Simulation summary

zirconium titanium nitride Zr₂TiN₃ [P3̄m1, no. 164]
functional: r2SCAN
volume: 11.2 Å³ per atom

Pt₂CuAg intermetallic [P3̄m1, no. 164]
functional: phonons alone in PBEsol, at 300 K
mean free path of electrons at 300 K: 22.1 nm

BaLaIn₂ intermetallic [Pmmn, no. 59]
functional: PBE
theoretical band gap: 0.00 eV

barium copper tin telluride BaCu₂SnTe₄ [Ama2, no. 40]
functional: HSE06
theoretical least direct gap: 1.33 eV